DFT results

crystal, symmetry, case, theory, remark, result, measured
AuCu3-type Sn3Yb, -, -, BEEF-vdW, 4f levels left out, computed Eg 0.00 eV, -
intermetallic Pd8Au3, -, "slab model of the (100) surface, thickness ≈ 8 Å, indexed as {510} in the underlying cubic cell", OFR2, -, electronic density of states near the Fermi level (within about 0.2 eV) 1.501 states/eV per atom, -
magnesium zinc oxide MgZn7O8, R3m, "Sn(Zn) defect (site 4 of 7), site fraction 1/21", DFT-PBEsol, doubtful, total magnetic moment per cell 0.123 μ_B; max. atomic spin moment ms 0.022 μ_B, -
intermetallic Y3NbRu4, P4/mmm, -, DFT-HSE06, -, electronic density of states near the Fermi level (within about 0.2 eV) 0.316 states/eV per atom, -
Ir, P63/mmc, "(0001) surface, 11.1 Å film", HISS, -, electronic density of states near the Fermi level (within about 0.2 eV) 0.805 states/eV per atom, -
CoAg2Cu3, P-3m1, "(10-10) surface, 9.2 Å film", HSE12s, "doubtful: the cells may be in different spin or electronic states, so their differences needn't come from the stated change", E_vac − EF 4.08 eV, -
copper bismuth oxide Cu7BiO12, Im-3, "C(i)^{0} defect, 40-atom supercell", DFT-HSE06, -, electronic density of states near the Fermi level (within about 0.4 eV) 0.183 states/eV per atom, -
AlGa7P4As4, R3m, "V(As)^{0} defect (site 3 of 4), 48-atom supercell", DFT-r2SCAN, -, "avg. 1NN radial relaxation around the defect (+ outward, − inward) -0.239 Å; maximum atomic displacement in the host lattice 0.348 Å", -
intermetallic YZrCu2Ga2, P-6m2, -, PET-OMat-S (machine-learned potential), -, volume per atom 18.1 Å³ per atom, -
(010)-oriented Hf3PTe3 surface, P21/m, 7.6 Å thin film, MVS, doubtful, electronic density of states near the Fermi level (within about 0.2 eV) 0.400 states/eV per atom, -
Zn2Sn2SrBaSb4, Cm, -, DFT-HSE06, -, electronic density of states near the Fermi level (within about 0.4 eV) 0.090 states/eV per atom, -
Zr2Ti3RuN6, C2/m, "(010) surface, 13.8 Å film", r2SCAN+D3(BJ), -, E_vac − EF 2.97 eV, -
NbMo, -, "(110) film, about 9 Å thick, with W for the outermost Nb", DFT-PBEsol, -, E_vac − EF 4.67 eV, -
intermetallic CrCo5, -, "slab model of the (100) surface, thickness ≈ 7 Å, indexed as {110} in the underlying cubic cell", BEEF-vdW, doubtful, computed Eg 0.00 eV, -
hafnium nitride HfN, P63/mmc, "(10-10) facet, 10.8 Å thin film", MS-B86bl, -, E_vac − EF 3.69 eV, HfN (Fm-3m): work function = 3.7 eV
(111)-oriented Cs2GeBr6 surface, Fm-3m, 12.3 Å thin film, DFT-HSE06, -, surface formation energy 0.06 J m⁻², -